Calculated properties

crystal, system, theory, remark, result
Si at the (101̄2)[12̄10] symmetric tilt grain boundary of hcp Ru, 1 solute atom per 0.69 nm², r2SCAN, this method missed its lab check, "E_seg,min (from a bulk Ru substitutional site, negative if bound) -1.07 eV"
Al at the coincidence interface between Ru(0001) and β-Si₃N₄(0001), "most compressed Ru site, solute density 1/1.58 nm⁻², coincidence cell 25:3, twist 30°, ε(Si₃N₄) = 2.6%, 2.6%", r2SCAN, "not checked against measurements; an idealized interface, with no sites tried inside the Si3N4", segregation energy from substitutional solution in bulk ruthenium (negative when the solute is bound) -0.35 eV
W segregant at the Ti-terminated Ru(0001)/TiN(111) coincidence interface, "Γ = 1/1.01 atoms/nm², 16:13 interface supercell, twisted by 13.9°, TiN lattice strained 0.3% and 0.3%", RPBE, "not checked against measurements; an idealized interface, with no sites tried inside the TiN", "E_seg,min (from a bulk Ru substitutional site, negative if bound) -0.09 eV"
Mo at the coincidence interface of Ru(0001) with Si-terminated 3C-SiC(111), "substituting on the most open Ru site, one solute atom per 0.76 nm², matched at 4:3 surface cells, rotated by 30°, SiC strained by 1.4% and 1.4%", r2SCAN, "not checked against measurements; an idealized interface, with no sites tried inside the SiC", segregation energy from substitutional solution in bulk ruthenium (negative when the solute is bound) -0.43 eV
Si at the coincidence interface of Ru(0001) with Al-terminated α-Al2O3(0001), "Γ = 1/0.76 atoms/nm², 3:1 interface supercell, twisted by 30°, Al₂O₃ lattice strained -1.6% and -1.6%", PBEsol, "not checked against measurements; an idealized interface, with no sites tried inside the Al2O3; the cell's two interfaces act on each other across the thin layer", "E_seg,min (from a bulk Ru substitutional site, negative if bound) -0.63 eV"
Cu at the coincidence interface of Ru(0001) with two sheets of graphene, "substituting on the most open Ru site, one solute atom per 0.82 nm², matched at 13:16 surface cells, rotated by 13.9°, graphene strained by -1% and -1%", r2SCAN+rVV10, "not checked against measurements; an idealized interface, with no sites tried inside the graphene", segregation energy from substitutional solution in bulk ruthenium (negative when the solute is bound) -1.01 eV